First-principles data

Q: What does MACE-MPA-0 (machine-learned potential) give for Zr4GeC2Se in P-6m2, #187?
A: The volume is 17 Å³/atom.